Calculated properties

crystal  case  theory  remark  interatomic distance between bonded O and Ga atoms [Å]  interatomic distance between bonded O and Zn atoms [Å]  interatomic distance between bonded O and In atoms [Å]  O(surface)-Ga(adsorbate) bond distance [Å]
clean a-InGaZnO4 slab  surface O atom (bonded to Ga, Zn and In, and to Ga of the adsorbate; 1.7 Å below the adsorbate-free surface's top heavy atom) beside intact adsorbed GaCl3, coverage 0.86 per nm²  r²SCAN+rVV10  one small patch, and a learned potential made the glass; partly dissociated, with a bond stretched by over 18%  1.91  2.04  2.38  1.97